With r2SCAN+rVV10, we obtain for Hf7SiO16 (P1, triclinic) a net magnetization of 0.00 μ_B/atom. With r2SCAN, we obtain for PrTiN2 (Pnma, orthorhombic) (remark: 4f moments left out) a net magnetization of 0.00 μ_B/atom. With HSE06, we obtain for LaAs3O6 (P4332, cubic) a net magnetization of 0.00 μ_B/atom. With r2SCAN+rVV10, we obtain for HgCdZn (C2/c, monoclinic) a net magnetization of 0.00 μ_B/atom. With r2SCAN, we obtain for Ba3Ga2Ge4 (P-62m, hexagonal) a net magnetization of 0.00 μ_B/atom. Calculations on Cs4CoTiO6 (Amm2) with r2SCAN+U yield a net magnetization of 0.00 μ_B/atom. Calculations on CsBe2I5 (P31m, trigonal) with r2SCAN yield a net magnetization of 0.00 μ_B/atom. With r2SCAN, we obtain for RhSi2 (Fm-3m, cubic) a net magnetization of 0.00 μ_B/atom. Calculations on Li4Ag3Se (Cmcm) with r2SCAN yield a net magnetization of 0.00 μ_B/atom. Calculations on Sn4As2Te (R-3m, rhombohedral) with r2SCAN yield a net magnetization of 0.00 μ_B/atom. With r2SCAN, we obtain for MnRuAl3 (P3m1, trigonal) a net magnetization of 0.81 μ_B/atom. With r2SCAN, we obtain for Nb2VO6 (P42/mnm, tetragonal) a net magnetization of 0.00 μ_B/atom. With r2SCAN, we obtain for CaMgN (R-3m) a net magnetization of 0.00 μ_B/atom. Calculations on NaCa2ScO4 (Cmmm, orthorhombic) with r2SCAN yield a net magnetization of 0.00 μ_B/atom. With r2SCAN, we obtain for La4O4Se2S (Amm2) a net magnetization of 0.00 μ_B/atom. With r2SCAN, we obtain for BaFeN3 (Cmcm, orthorhombic) a net magnetization of 0.00 μ_B/atom.